First-principles data

α-cristobalite SiO2(101) surface with 4.9 single silanol groups per nm², C atom (in C6H20GeHfN3O3; bonded to 3 H and N; one of 6 alike) of the adsorbed product of the step Ge-O-H* + Hf(NMe2)4 → Ge-O-Hf(NMe2)3* + HNMe2 (earlier: GeCl4 binds at O-H and loses Cl as HCl, then H2O replaces the grafted group's Cl with OH, releasing HCl (three times)), coverage 0.61 × 10¹⁴ cm⁻² by r²SCAN ΔSCF on r²SCAN+rVV10 geometries (remark: not checked against measurements; the product may have lower forms) => core-level shift of C 1s, referenced to C bonded to 3 H and N in isolated Hf(NMe2)4, mean of 8 such atoms -0.32 eV, ΔBE_initial(C 1s) vs. C bonded to 3 H and N in gas-phase Hf(NMe2)4, 8-atom mean 0.24 eV, ΔEFS for C 1s relative to C bonded to 3 H and N in gaseous Hf(NMe2)4, mean of 8 such atoms -0.56 eV
hydroxylated (-111) face of monoclinic-phase HfO2 bearing 2.3 terminal and 2.3 bridging OH groups per square nanometer, C atom (in C5H7O2; bonded to 3 H and C; one of 2 alike) of reacted acetylacetone (enol) (split into C5H7O2 (on Hf) and H (on O)), coverage 0.76 × 10¹⁴ cm⁻² by r²SCAN ΔSCF on r²SCAN+rVV10 geometries (remark: not checked against measurements; other products may be lower) => core-level C 1s binding-energy shift relative to C bonded to 3 H and C in gaseous Hacac, a mean over 2 such atoms -0.68 eV, initial-state part of the C 1s shift (relative to C bonded to 3 H and C in gaseous Hacac, a mean over 2 such atoms) 0.44 eV, final-state (screening) part of the C 1s shift (relative to C bonded to 3 H and C in gaseous Hacac, a mean over 2 such atoms) -1.12 eV